DFT results

Compound & Symmetry & Method & Result \\
\hline
orthorhombic Ag2 La3 Pt1 & Cmmm & r2SCAN & nearest neighbours (La–Pt) 3.01 Å; nearest neighbours (La–Ag) 3.21 Å \\
triclinic C$_{4}$H$_{11}$N$_{9}$O$_{8}$ & P-1 & HSE06 & calculated least direct gap 3.24 eV; calculated band gap with spin-orbit coupling 3.19 eV \\
IrPd2Al2 & Cmmm & r2SCAN & mean Bader basin volume (Ir) 22.9 Å³; mean Bader basin volume (Pd) 20.0 Å³; mean Bader basin volume (Al) 4.7 Å³ \\
monoclinic Cr2 Na2 Se6 Ta1 & C2/m & r2SCAN & magnetic moment 0.64 μB/atom \\
tetragonal Fe1 Ge1 Mg1 & P4/nmm & r2SCAN & field gradient Vzz (Mg) -1.04 ×10²¹ V/m²; field gradient's asymmetry (Mg) 0.00; quadrupole coupling size (Mg) 4.99 MHz; highest NQR line (Mg) 1.50 MHz; field gradient Vzz (Fe) 0.60 ×10²¹ V/m²; field gradient's asymmetry (Fe) 0.00 \\
orthorhombic Ag5 La1 Mg7 & Imm2 & r2SCAN & shear modulus 22.9 GPa; Young's modulus 60.8 GPa; Poisson ratio 0.33; density 5.22 g/cm³; hydrostatic bulk modulus 59.6 GPa; universal anisotropy index 0.97 \\
Cs2TlCa2Cl7 & I4/mmm & r²SCAN+rVV10 & electron mass (in the ab plane) 0.86 m_e; electron mass (along c) 1.9 m_e \\
rhombohedral Co3 Hf2 Ir1 & R-3m & r2SCAN & site moments (Hf) -0.17 μB; site moments (Co) 1.65 μB \\
orthorhombic Cd2 Hg1 Se1 Te2 & Cmc2$_{1}$ & r²SCAN+rVV10 & bulk over shear modulus 3.47; longitudinal sound speed 3.12 km/s; transverse sound speed 1.42 km/s; mean sound speed 1.60 km/s; Debye temperature 150 K; minimum lattice thermal conductivity 0.33 W/(m K) \\
monoclinic Ge2 Pd3 Sr2 & C2/m & r2SCAN & resistivity times mean free path along worst axis 338 ×10⁻¹⁶ Ω m² \\
monoclinic Al2 Au8 Cu3 & C2/m & r2SCAN & mean interband ε2 from 800 to 2500 nm 53 \\
hexagonal Li$_{2}$B$_{10}$H$_{10}$ (lithium decahydro-closo-decaborate) & P6$_{4}$22 & r2SCAN & distance to the next valence band 0.00 eV \\